Calculated properties

## GaAlCu₄Nb₂ in No. 123
HSE results
remark: doubtful: it includes the strain energy of another functional's geometry
excess enthalpy over a mechanical mixture of P4/mmm NbCu₂Al and P4/mmm NbCu₂Ga: -1.924 meV/atom